polar orthorhombic (Pca21) ZrO2 with In on 6.25% of the cation sites and compensating vacancies on 1.56% of the O sites, clamped to the polar phase's (001) plane at +2% biaxial strain, in its own lowest orientation, one quasi-random Zr30In2O63 cell by r²SCAN+rVV10 → effective number of nearest neighbors of In 6.0, average bond distance of In to its bonded neighbors 2.196 Å, effective number of nearest neighbors of Zr 6.5, average bond distance of Zr to its bonded neighbors 2.151 Å, effective number of nearest neighbors of O 3.3, average bond distance of O to its bonded neighbors 2.153 Å